First-principles data

An In atom (neighbours O at 2.05, 2.09, 2.12, 2.21, 2.40 and 2.42 Å; nearest metal Zn at 3.12 Å; 3.22 Å from the defect) at interstitial H (charge 0; as H on metal; nearest metals Zn at 1.8 Å, Ga at 2.2 Å, Zn at 2.4 Å, Zn at 2.6 Å and Ga at 2.7 Å) in InGaZnO4 quenched into the amorphous state at 3 K ps⁻¹ was studied in HSE06 on r²SCAN geometries (remark: a learned potential made the glass; this form is never the stable one in HSE06), where its s-channel spin population in the atom's projector augmented-wave sphere equals -0.001 electrons, its atomic p spin population (PAW sphere) equals -0.001 electrons and its spin-up minus spin-down d occupation in the atom's PAW sphere equals 0.000 electrons.